Simulation summary

Calculations on a neutral sulfur-site vacancy (site 4 of 8) in trigonal NbW2SnS8 [P3m1, trigonal] (36-atom supercell) with HSE12s+SOC yield a density of states within about 0.4 eV of the Fermi energy of 0.091 states/eV per atom.
Calculations on the (110) surface of Fe4CoGa [P4/mmm] (8.1 Å film) with GGA-PBEsol yield a calculated electronic band gap of 0.00 eV.
Calculations on the (001) face of orthorhombic ZnVO3 [Pnma, orthorhombic] (5.0 Å thick layer) with PBEsol+DMFT yield a calculated electronic band gap of 0.69 eV.
With HSE, we obtain for substitutional tin on the indium site in tetragonal LaScIn [P4/nmm, tetragonal] (1/8 substitution) a substitutional energy of -0.92 eV.